r2SCAN run on ScTa5Nb10C8 (space group P3m1, no. 156), middle pair (remark: doubtful) finished: interaction energy of the pair (negative for attraction) = 0.041 eV